GaSbSe3 [#71] by GGA-PBE → E_f -0.17 eV per atom
Cu3Ni3P4Cl4 [Imm2] by r2SCAN+rVV10 (remark: doubtful: it includes the strain energy of another functional's geometry) → E_f -0.24 eV per atom
CuNaTe2Zn [#115] by PET-OMat-S (machine-learned potential) → E_f -0.31 eV per atom
ordered Cd0.75Hg0.25Se [#6] by PBE+D4 → E_f -0.44 eV per atom
ordered Si0.5Ge0.5 [#160] by PET-OMat-S (machine-learned potential) → E_f 0.02 eV per atom
rock salt zirconium monoarsenide by GGA-PBE → E_f -1.09 eV per atom
Pb2ZrSnO6 [P4/mmm] by WC (remark: doubtful: it includes the strain energy of another functional's geometry) → E_f -1.98 eV per atom
Ag6ScY [#166] by GGA-PBEsol → E_f -0.21 eV per atom